Mo3Ge(110) deposited on AlInP2(100) [zincblende (110)] by r²SCAN+rVV10 with HSE06 band edges (remark: this method failed a lab check: a barrier's change between two metals on one substrate) => electron Schottky barrier 1.02 eV, hole Schottky barrier 1.17 eV
TaN(11-20) (P-6m2) deposited on ferroelectric orthorhombic ZrO2(210) by r²SCAN+rVV10 with HSE06 band edges (remark: this method failed a lab check: a barrier's change between two metals on one substrate) => electron Schottky barrier 1.17 eV, hole Schottky barrier 4.33 eV
Ti3Pt5/AlN(0001) contact by r²SCAN with HSE06 band edges (remark: this method failed its lab check) => electron Schottky barrier 2.88 eV, hole Schottky barrier 2.73 eV
Zr3Al3C5(0001) deposited on MgO(100) by r²SCAN+rVV10 with HSE06 band edges (remark: this method failed a lab check: a barrier's change between two metals on one substrate) => electron Schottky barrier 3.71 eV, hole Schottky barrier 2.99 eV
GdSi on Si(001), with segregated P by r²SCAN with HSE06 band edges (remark: this method failed its lab check; 4f levels left out) => electron Schottky barrier 0.38 eV, hole Schottky barrier 0.74 eV
VNi2Ga on O-terminated diamond(001) by r²SCAN with HSE06 band edges (remark: this method failed its lab check) => electron Schottky barrier 3.05 eV, hole Schottky barrier 2.25 eV
a-Dy0.8Zr0.2O1.6 deposited on GaN by r²SCAN with hybrid band edges (remark: a learned potential made the glass; this method failed a lab check: barrier for electrons; 4f levels left out) => conduction band discontinuity (barrier for electrons) 1.529 eV
Hf5Ga3/Ga2AsSb(110) contact by r²SCAN with HSE06 band edges (remark: this method failed its lab check) => electron Schottky barrier -0.04 eV, hole Schottky barrier 0.45 eV
Fm-3m LaSb(100) on I41/amd ScVO4(110) by r²SCAN+rVV10 with HSE06 band edges (remark: this method failed a lab check: a barrier's change between two metals on one substrate) => electron Schottky barrier 0.36 eV, hole Schottky barrier 3.78 eV
Tb(0001) deposited on cubic ZrO2(111) by r²SCAN+rVV10 with HSE06 band edges (remark: this method failed a lab check: a barrier's change between two metals on one substrate; 4f levels left out) => electron Schottky barrier 0.60 eV, hole Schottky barrier 4.40 eV
YSi on AlN(10-10) by r²SCAN with HSE06 band edges (remark: this method failed its lab check) => electron Schottky barrier 2.45 eV, hole Schottky barrier 3.15 eV
ZrSi2(001) deposited on Tl2BeF4(001) by r²SCAN+rVV10 with HSE06 band edges (remark: this method failed a lab check: a barrier's change between two metals on one substrate) => electron Schottky barrier 1.91 eV, hole Schottky barrier 3.16 eV